According to one-shot HSE06 on r²SCAN+rVV10 orbitals and geometries, a free-standing (-111) slab of monoclinic (P21/c) Hf0.5Zr0.5O2 with 6 cation layers (Hf and Zr in alternate planes, bare, doped with 1 Ti for Hf per 44 Å² cell, dopants in the second cation layer) (remark: not checked against measurements) has a solution energy (taking up rutile TiO2 and giving off monoclinic HfO2) of 0.419 eV per Ti.

According to r²SCAN on r²SCAN+rVV10 geometries, a free-standing (101) slab of tetragonal (P42/nmc) HfO2 with 6 cation layers (indexed on a 3.6 × 3.6 × 5.2 Å cell, bare, doped with 1 Ti for Hf per 45 Å² cell, dopants in the outermost cation layer) (remark: not checked against measurements; includes the doped film's leaving its phase) has a solution energy (taking up rutile TiO2 and giving off monoclinic HfO2) of -0.913 eV per Ti and a change on doping in the vacuum-level step (face near the dopants minus far face) of 2.42 eV.

According to one-shot HSE06 on r²SCAN+rVV10 orbitals and geometries, a free-standing (-111) film of 6 cation layers cut from monoclinic (P21/c) ZrO2 (bare, doped with 1 Ti for Zr per 44 Å² cell, dopants in the second cation layer) (remark: not checked against measurements) has a solution energy (taking up rutile TiO2 and giving off monoclinic ZrO2) of 0.456 eV per Ti.